{"compound": "hexagonal LiAcCrH6", "space_group": "No. 187", "method": "r2SCAN", "ΔH_f [eV atom⁻¹]": -0.41}